Simulation summary

Ge11Sn (No. 8) was studied in PBEsol (remark: doubtful: it includes the strain energy of another functional's geometry), where its formation energy equals 0.02 eV/atom.
Within MACE-MPA-0 (machine-learned potential), RuMoN (No. 119) is found to have a formation energy of 0.01 eV/atom.
Within r2SCAN, ordered Ga0.5Al0.5As0.5Sb0.5 (No. 156) is found to have a formation energy of -0.37 eV/atom.
PbBi2La (No. 123) was studied in PBEsol, where its formation energy equals -0.58 eV/atom.
Within PBE, SnInPd (No. 156) is found to have a formation energy of -0.27 eV/atom.
Co7Hf4Ge6 (No. 229) was studied in PBE+rVV10L (remark: doubtful: it includes the strain energy of another functional's geometry), where its formation energy equals -0.62 eV/atom.
ordered Cd0.5Hg0.5Te0.875Se0.125 (No. 156) was studied in PET-OMat-S (machine-learned potential), where its formation energy equals -0.32 eV/atom.
HfTiWN3 (P3m1) was studied in PW91, where its formation energy equals -1.14 eV/atom.
ordered Zr0.5Ti0.5Si0.5Ge0.5 (No. 25) was studied in PBE, where its formation energy equals -0.52 eV/atom.
Within PBEsol, BiZrLaKO6 (No. 216) is found to have a formation energy of -2.35 eV/atom.
MoVI6 (No. 162) was studied in PET-OMat-S (machine-learned potential) (remark: doubtful: it includes the strain energy of another functional's geometry), where its formation energy equals -0.48 eV/atom.
Within PBE, In4NiPr (No. 63) is found to have a formation energy of -0.37 eV/atom.
Pt2VSi3 (No. 26) was studied in r2SCAN, where its formation energy equals -0.63 eV/atom.
TiWSSe3 (No. 156) was studied in PBE+D3(BJ), where its formation energy equals -0.84 eV/atom.
MgSn3 (Cmmm) was studied in SevenNet-0 (machine-learned potential), where its formation energy equals -0.03 eV/atom.
Within r2SCAN, InBAl2Sb4 (No. 6) (remark: doubtful: it includes the strain energy of another functional's geometry) is found to have a formation energy of 0.03 eV/atom.